| Compound | Theory | Bulk modulus K [GPa] |
|---|---|---|
| stannite Cu2ZnSiTe4 | r²SCAN+rVV10 | 60 |